Calculated properties

Q: What does r2SCAN+rVV10 give for Na3LiCd2Bi2O(013) (Immm, #71)?
A: The surface energy γ is 0.40 J/m².

Task: estimate the r²SCAN result for the (111) surface of MnIrSi (Pnma).
Answer: surface energy γ 2.00 J/m²

Task: estimate the r²SCAN result for Rb4Ba6Ni5Ir5O30(01-15) (R-3m, #166).
Answer: surface energy γ 0.74 J/m²

Q: What does r2SCAN+rVV10 give for CuMgCdInSe4(110) (I-4, #82)?
A: The surface energy γ is 0.68 J/m².

Task: estimate the r²SCAN result for CsTiTe2(10-11) (R-3m, #166).
Answer: surface energy γ 0.17 J/m²

Q: What does r2SCAN+U give for Mn4B6O12Te(310) (I-43m, #217) (remark: may be polar)?
A: The surface energy γ is 0.97 J/m².

Q: What does r²SCAN give for K2Hg(TeO3)2(01-2) (P-1, #2)?
A: The surface energy γ is 0.20 J/m².

Q: What does r²SCAN give for Fe5Si3(001) (Pbam, #55)?
A: The surface energy γ is 1.89 J/m².

Q: What does r²SCAN give for the (20-21) surface of Co2ZnSi (P-6m2)?
A: The surface energy γ is 1.70 J/m².

Q: What does r2SCAN+rVV10 give for CsRb2TlAt4(01-18) (R-3m, #166)?
A: The surface energy γ is 0.21 J/m².

Task: estimate the r²SCAN result for pyrochlore Lu2Ge2O7(331) (Fd-3m, #227) (remark: may be polar).
Answer: surface energy γ 1.67 J/m²

Q: What does PBEsol give for Ti3BO(130) (Cmcm, #63)?
A: The surface energy γ is 2.15 J/m².